Simulation summary

According to DFT (PBEsol), perovskite-phase GdScO3 (biaxially strained (001) film, ε = +1%, space group P21/m, pseudo-cubic frame with a ≤ b) (remark: the same calculation in r2SCAN+rVV10 missed its lab check; r2SCAN+rVV10 missed a lab check of how strain shifts anatase's soft mode) has a polar soft-mode frequency ω_SM along a of 166 cm^-1, a soft-mode frequency along the b axis of 124 cm^-1, a soft-mode frequency (E ∥ c) of 166 cm^-1, a relative contribution of the soft mode to the lattice dielectric constant along a of 0.30, a proportion of the ionic dielectric response along b arising from the soft phonon of 0.56 and a soft-mode dielectric strength normalised to the sum over all polar phonons (E ∥ c) of 0.24.
According to DFT (PBEsol), perovskite CaTiO3 with 2 Ta for Ti and 1 Ca vacancy in 8 formula units (lowest arrangement found, stress-free, space group P1, pseudocubic axes a ≤ b ≤ c) (remark: the same calculation in r2SCAN+rVV10 missed its lab check; the cell is polar, so this may be a frozen ferroelectric's response) has a polar soft-mode frequency ω_SM along a of 75 cm^-1, a soft-mode frequency along the b axis of 97 cm^-1, a soft-mode frequency (E ∥ c) of 240 cm^-1, a relative contribution of the soft mode to the lattice dielectric constant along a of 0.25, a proportion of the ionic dielectric response along b arising from the soft phonon of 0.13 and a soft-mode dielectric strength normalised to the sum over all polar phonons (E ∥ c) of 0.08.
At the DFT (LDA) level, rock-salt MgO with 1 Be for Mg in 16 formula units ((001) film clamped to the lattice of NbN, space group Cm, pseudocubic axes a ≤ b) (remark: the same calculation in r2SCAN+rVV10 missed its lab check; r2SCAN+rVV10 missed a lab check of how strain shifts anatase's soft mode) shows a polar soft-mode frequency ω_SM along a of 227 cm^-1, a soft-mode frequency along the b axis of 227 cm^-1, a soft-mode frequency (E ∥ c) of 531 cm^-1, a relative contribution of the soft mode to the lattice dielectric constant along a of 0.10, a proportion of the ionic dielectric response along b arising from the soft phonon of 0.10 and a soft-mode dielectric strength normalised to the sum over all polar phonons (E ∥ c) of 0.19.
According to DFT (PBEsol), rock-salt MgO with 2 Be for Mg in 16 formula units (one quasi-random cell, (001) film at 0% biaxial strain, space group Cm, pseudocubic axes a ≤ b) (remark: the same calculation in r2SCAN+rVV10 missed its lab check; r2SCAN+rVV10 missed a lab check of how strain shifts anatase's soft mode) has a polar soft-mode frequency ω_SM along a of 440 cm^-1, a soft-mode frequency along the b axis of 388 cm^-1, a soft-mode frequency (E ∥ c) of 440 cm^-1, a relative contribution of the soft mode to the lattice dielectric constant along a of 0.13, a proportion of the ionic dielectric response along b arising from the soft phonon of 0.34 and a soft-mode dielectric strength normalised to the sum over all polar phonons (E ∥ c) of 0.13.
According to DFT (PBEsol), a (110) superlattice of rutile TiO2 and GeO2 (3 and 1 cation planes in turn, stress-free, space group Pmmm, the ideal rutile cell's axes a ≤ b) (remark: the same calculation in r2SCAN+rVV10 missed its lab check; undoped rutile TiO2 comes out much too soft) has a polar soft-mode frequency ω_SM along a of 78 cm^-1, a soft-mode frequency along the b axis of 78 cm^-1, a soft-mode frequency (E ∥ c) of 40 cm^-1, a relative contribution of the soft mode to the lattice dielectric constant along a of 0.13, a proportion of the ionic dielectric response along b arising from the soft phonon of 0.13 and a soft-mode dielectric strength normalised to the sum over all polar phonons (E ∥ c) of 0.76.
According to DFT (LDA), rutile TiO2 with 2 Al for Ti and 1 O vacancy in 8 formula units (lowest arrangement found, (110) film strained 50% of the way to the lattice of RuO2, space group Cm, the ideal rutile cell's axes a ≤ b) (remark: the same calculation in r2SCAN+rVV10 missed its lab check; r2SCAN+rVV10 missed a lab check of how strain shifts anatase's soft mode; undoped rutile TiO2 comes out much too soft) has a polar soft-mode frequency ω_SM along a of 267 cm^-1, a soft-mode frequency along the b axis of 267 cm^-1, a soft-mode frequency (E ∥ c) of 121 cm^-1, a relative contribution of the soft mode to the lattice dielectric constant along a of 0.17, a proportion of the ionic dielectric response along b arising from the soft phonon of 0.17 and a soft-mode dielectric strength normalised to the sum over all polar phonons (E ∥ c) of 0.57.
According to r2SCAN+rVV10, a perovskite superlattice with SrTiO3 and CaZrO3 layered parallel to the (111) plane (1 and 1 cation planes in turn, stress-free, space group Pc, pseudocubic axes a ≤ b ≤ c) (remark: this method missed its lab check; the cell is polar, so this may be a frozen ferroelectric's response; omits the quantum motion that keeps real SrTiO3 non-polar) has a polar soft-mode frequency ω_SM along a of 131 cm^-1, a soft-mode frequency along the b axis of 188 cm^-1, a soft-mode frequency (E ∥ c) of 188 cm^-1, a relative contribution of the soft mode to the lattice dielectric constant along a of 0.19, a proportion of the ionic dielectric response along b arising from the soft phonon of 0.26 and a soft-mode dielectric strength normalised to the sum over all polar phonons (E ∥ c) of 0.26.
At the DFT (PBEsol) level, Sn-substituted anatase TiO2 (3 Sn on Ti sites per 8 formula units) (single SQS, zero stress, space group P2, ideal anatase axes with a ≤ b) (remark: the same calculation in r2SCAN+rVV10 missed its lab check) shows a polar soft-mode frequency ω_SM along a of 50 cm^-1, a soft-mode frequency along the b axis of 50 cm^-1, a soft-mode frequency (E ∥ c) of 291 cm^-1, a relative contribution of the soft mode to the lattice dielectric constant along a of 0.10, a proportion of the ionic dielectric response along b arising from the soft phonon of 0.10 and a soft-mode dielectric strength normalised to the sum over all polar phonons (E ∥ c) of 0.28.
At the DFT (LDA) level, TiO2:Al (rutile, 2 Al_Ti + 1 V_O in 8 f.u.) (lowest-energy config. found, (101) film, ε_biaxial = +1%, SG P1, ideal rutile a, b, c axes) (remark: the same calculation in r2SCAN+rVV10 missed its lab check; r2SCAN+rVV10 missed a lab check of how strain shifts anatase's soft mode; undoped rutile TiO2 comes out much too soft) shows a polar soft-mode frequency ω_SM along a of 270 cm^-1, a soft-mode frequency along the b axis of 261 cm^-1, a soft-mode frequency (E ∥ c) of 130 cm^-1, a relative contribution of the soft mode to the lattice dielectric constant along a of 0.15, a proportion of the ionic dielectric response along b arising from the soft phonon of 0.10 and a soft-mode dielectric strength normalised to the sum over all polar phonons (E ∥ c) of 0.27.
According to r2SCAN+rVV10, perovskite CaTiO3 with 2 La for Ca and 2 Sc for Ti in 8 formula units (one quasi-random cell, stress-free, space group P1, pseudocubic axes a ≤ b ≤ c) (remark: this method missed its lab check; the perovskite cell's tilts and polarity may come from its cation order; functionals disagree on how polar it is; the cell is polar, so this may be a frozen ferroelectric's response) has a polar soft-mode frequency ω_SM along a of 59 cm^-1, a soft-mode frequency along the b axis of 107 cm^-1, a soft-mode frequency (E ∥ c) of 128 cm^-1, a relative contribution of the soft mode to the lattice dielectric constant along a of 0.66, a proportion of the ionic dielectric response along b arising from the soft phonon of 0.17 and a soft-mode dielectric strength normalised to the sum over all polar phonons (E ∥ c) of 0.19.
At the DFT (PBEsol) level, anatase TiO2 ((001) film at 0% biaxial strain, space group I41/amd, the ideal anatase cell's axes a ≤ b) (remark: the same calculation in r2SCAN+rVV10 missed its lab check; r2SCAN+rVV10 missed a lab check of how strain shifts anatase's soft mode) shows a polar soft-mode frequency ω_SM along a of 226 cm^-1, a soft-mode frequency along the b axis of 226 cm^-1, a soft-mode frequency (E ∥ c) of 326 cm^-1, a relative contribution of the soft mode to the lattice dielectric constant along a of 0.82, a proportion of the ionic dielectric response along b arising from the soft phonon of 0.82 and a soft-mode dielectric strength normalised to the sum over all polar phonons (E ∥ c) of 1.
According to r2SCAN+rVV10, MgO in the rock-salt structure with Be occupying 4 of the 16 Mg sites in the cell (one quasi-random cell, (111) film clamped to the lattice of VN, space group P1, pseudocubic axes a ≤ b ≤ c) (remark: this method missed its lab check; for one orientation of the dopants; r2SCAN+rVV10 missed a lab check of how strain shifts anatase's soft mode) has a polar soft-mode frequency ω_SM along a of 441 cm^-1, a soft-mode frequency along the b axis of 419 cm^-1, a soft-mode frequency (E ∥ c) of 441 cm^-1, a relative contribution of the soft mode to the lattice dielectric constant along a of 0.09, a proportion of the ionic dielectric response along b arising from the soft phonon of 0.11 and a soft-mode dielectric strength normalised to the sum over all polar phonons (E ∥ c) of 0.07.
According to DFT (PBEsol), rutile TiO2 with 4 Ce for Ti in 8 formula units (one quasi-random cell, stress-free, space group P1, the ideal rutile cell's axes a ≤ b) (remark: the same calculation in r2SCAN+rVV10 missed its lab check; the rutile cell is partly reconstructed; the cell is polar, so this may be a frozen ferroelectric's response; undoped rutile TiO2 comes out much too soft) has a polar soft-mode frequency ω_SM along a of 182 cm^-1, a soft-mode frequency along the b axis of 250 cm^-1, a soft-mode frequency (E ∥ c) of 231 cm^-1, a relative contribution of the soft mode to the lattice dielectric constant along a of 0.17, a proportion of the ionic dielectric response along b arising from the soft phonon of 0.10 and a soft-mode dielectric strength normalised to the sum over all polar phonons (E ∥ c) of 0.19.
According to r2SCAN+rVV10, RP-structured Ba3Hf2O7 (I4/mmm phase under 0% (001) epitaxial strain, Ruddlesden-Popper aristotype axes chosen so that a ≤ b) (remark: this method missed its lab check; r2SCAN+rVV10 missed a lab check of how strain shifts anatase's soft mode) has a polar soft-mode frequency ω_SM along a of 113 cm^-1, a soft-mode frequency along the b axis of 113 cm^-1, a soft-mode frequency (E ∥ c) of 131 cm^-1, a relative contribution of the soft mode to the lattice dielectric constant along a of 0.18, a proportion of the ionic dielectric response along b arising from the soft phonon of 0.18 and a soft-mode dielectric strength normalised to the sum over all polar phonons (E ∥ c) of 0.24.
According to DFT (LDA), TiO2 in its rutile form ((101) thin film with in-plane lattice fixed to that of RhO2, P21/c structure, axes as in undistorted rutile) (remark: the same calculation in r2SCAN+rVV10 missed its lab check; r2SCAN+rVV10 missed a lab check of how strain shifts anatase's soft mode; undoped rutile TiO2 comes out much too soft) has a polar soft-mode frequency ω_SM along a of 128 cm^-1, a soft-mode frequency along the b axis of 162 cm^-1, a soft-mode frequency (E ∥ c) of 128 cm^-1, a relative contribution of the soft mode to the lattice dielectric constant along a of 0.82, a proportion of the ionic dielectric response along b arising from the soft phonon of 0.91 and a soft-mode dielectric strength normalised to the sum over all polar phonons (E ∥ c) of 0.32.
According to DFT (LDA), rutile TiO2 with 1 Si for Ti in 8 formula units ((101) film clamped to the lattice of IrO2, space group P-1, the ideal rutile cell's axes) (remark: the same calculation in r2SCAN+rVV10 missed its lab check; r2SCAN+rVV10 missed a lab check of how strain shifts anatase's soft mode; undoped rutile TiO2 comes out much too soft) has a polar soft-mode frequency ω_SM along a of 159 cm^-1, a soft-mode frequency along the b axis of 159 cm^-1, a soft-mode frequency (E ∥ c) of 122 cm^-1, a relative contribution of the soft mode to the lattice dielectric constant along a of 0.38, a proportion of the ionic dielectric response along b arising from the soft phonon of 0.20 and a soft-mode dielectric strength normalised to the sum over all polar phonons (E ∥ c) of 0.42.
At the DFT (LDA) level, a (001) superlattice of anatase TiO2 and GeO2 (1 and 1 cation planes in turn, stress-free, space group I-4m2, the ideal anatase cell's axes a ≤ b) (remark: the same calculation in r2SCAN+rVV10 missed its lab check) shows a polar soft-mode frequency ω_SM along a of 315 cm^-1, a soft-mode frequency along the b axis of 315 cm^-1, a soft-mode frequency (E ∥ c) of 397 cm^-1, a relative contribution of the soft mode to the lattice dielectric constant along a of 0.25, a proportion of the ionic dielectric response along b arising from the soft phonon of 0.25 and a soft-mode dielectric strength normalised to the sum over all polar phonons (E ∥ c) of 0.11.
According to DFT (PBEsol), the 8-formula-unit perovskite SrHfO3 cell containing 2 Y in place of Sr and 1 vacant Sr site (configuration: lowest-energy found, stress: none, space group: Pm, axes: pseudocubic (a ≤ b ≤ c)) (remark: the same calculation in r2SCAN+rVV10 missed its lab check) has a polar soft-mode frequency ω_SM along a of 83 cm^-1, a soft-mode frequency along the b axis of 199 cm^-1, a soft-mode frequency (E ∥ c) of 216 cm^-1, a relative contribution of the soft mode to the lattice dielectric constant along a of 0.25, a proportion of the ionic dielectric response along b arising from the soft phonon of 0.26 and a soft-mode dielectric strength normalised to the sum over all polar phonons (E ∥ c) of 0.12.
According to DFT (PBEsol), perovskite-phase SrTiO3 ((110) film at +2% biaxial strain, space group Cc, pseudocubic axes a ≤ b) (remark: the same calculation in r2SCAN+rVV10 missed its lab check; the cell is polar, so this may be a frozen ferroelectric's response; r2SCAN+rVV10 missed a lab check of how strain shifts anatase's soft mode; omits the quantum motion that keeps real SrTiO3 non-polar) has a polar soft-mode frequency ω_SM along a of 98 cm^-1, a soft-mode frequency along the b axis of 98 cm^-1, a soft-mode frequency (E ∥ c) of 50 cm^-1, a relative contribution of the soft mode to the lattice dielectric constant along a of 0.15, a proportion of the ionic dielectric response along b arising from the soft phonon of 0.15 and a soft-mode dielectric strength normalised to the sum over all polar phonons (E ∥ c) of 0.32.
According to DFT (PBEsol), rutile-phase TiO2 with 3 substitutional Zr on the Ti sublattice per 8-formula-unit supercell (space group Cm, single quasi-random configuration, relaxed stress-free cell, referred to ideal rutile axes with a ≤ b) (remark: the same calculation in r2SCAN+rVV10 missed its lab check; the cell is polar, so this may be a frozen ferroelectric's response; undoped rutile TiO2 comes out much too soft) has a polar soft-mode frequency ω_SM along a of 160 cm^-1, a soft-mode frequency along the b axis of 160 cm^-1, a soft-mode frequency (E ∥ c) of 78 cm^-1, a relative contribution of the soft mode to the lattice dielectric constant along a of 0.53, a proportion of the ionic dielectric response along b arising from the soft phonon of 0.46 and a soft-mode dielectric strength normalised to the sum over all polar phonons (E ∥ c) of 0.19.
At the DFT (PBEsol) level, perovskite (SrTiO3)_4 containing 1 substitutional Ba at Sr positions ((111) film clamped to the lattice of SrRuO3, space group Pm, pseudocubic axes a ≤ b ≤ c) (remark: the same calculation in r2SCAN+rVV10 missed its lab check; functionals disagree on how polar it is; for one orientation of the dopants; the cell is polar, so this may be a frozen ferroelectric's response; r2SCAN+rVV10 missed a lab check of how strain shifts anatase's soft mode; omits the quantum motion that keeps real SrTiO3 non-polar) shows a polar soft-mode frequency ω_SM along a of 89 cm^-1, a soft-mode frequency along the b axis of 97 cm^-1, a soft-mode frequency (E ∥ c) of 97 cm^-1, a relative contribution of the soft mode to the lattice dielectric constant along a of 0.65, a proportion of the ionic dielectric response along b arising from the soft phonon of 0.38 and a soft-mode dielectric strength normalised to the sum over all polar phonons (E ∥ c) of 0.38.
At the DFT (PBEsol) level, (La, F) co-doped anatase TiO2 (1 La_Ti + 1 F_O in 16 f.u.) (lowest-energy configuration found, zero stress, space group Pm, axes of the ideal anatase cell with a ≤ b) (remark: the same calculation in r2SCAN+rVV10 missed its lab check; the cell is polar, so this may be a frozen ferroelectric's response) shows a polar soft-mode frequency ω_SM along a of 232 cm^-1, a soft-mode frequency along the b axis of 238 cm^-1, a soft-mode frequency (E ∥ c) of 298 cm^-1, a relative contribution of the soft mode to the lattice dielectric constant along a of 0.30, a proportion of the ionic dielectric response along b arising from the soft phonon of 0.39 and a soft-mode dielectric strength normalised to the sum over all polar phonons (E ∥ c) of 0.32.
At the DFT (LDA) level, an anatase TiO2 supercell of 16 formula units with 1 Sc and 1 V substituting for Ti (lowest in energy of the arrangements tried, cell shape and volume relaxed, space group P1, parent anatase cell axes with a ≤ b) (remark: the same calculation in r2SCAN+rVV10 missed its lab check; the cell is polar, so this may be a frozen ferroelectric's response) shows a polar soft-mode frequency ω_SM along a of 254 cm^-1, a soft-mode frequency along the b axis of 252 cm^-1, a soft-mode frequency (E ∥ c) of 332 cm^-1, a relative contribution of the soft mode to the lattice dielectric constant along a of 0.37, a proportion of the ionic dielectric response along b arising from the soft phonon of 0.34 and a soft-mode dielectric strength normalised to the sum over all polar phonons (E ∥ c) of 0.16.
According to DFT (PBEsol), TiO2:Al (rutile, 2 Al_Ti + 1 V_O in 16 f.u.) (most energetically favorable configuration examined, (101) film epitaxially constrained to the SnO2 lattice, symmetry P1, ideal rutile parent-cell axes) (remark: the same calculation in r2SCAN+rVV10 missed its lab check; the rutile cell can't hold a distortion that may lower it; for one orientation of the dopants; the cell is polar, so this may be a frozen ferroelectric's response; r2SCAN+rVV10 missed a lab check of how strain shifts anatase's soft mode; undoped rutile TiO2 comes out much too soft) has a polar soft-mode frequency ω_SM along a of 70 cm^-1, a soft-mode frequency along the b axis of 70 cm^-1, a soft-mode frequency (E ∥ c) of 106 cm^-1, a relative contribution of the soft mode to the lattice dielectric constant along a of 0.36, a proportion of the ionic dielectric response along b arising from the soft phonon of 0.27 and a soft-mode dielectric strength normalised to the sum over all polar phonons (E ∥ c) of 0.14.